Calculated properties

Q: What does HSE06 at r2SCAN's lattice give for the O–O complex (Oᵢ–Oᵢ) in cubic Y₂O₃ [Ia3̄, #206] (C1-symmetric defect with net charge -2)?
A: The bond length O-O (the shortest at the defect) is 1.452 Å and the mean distance from O to 4 Y neighbours (for the defect's O nearest to Y) is 2.197 Å.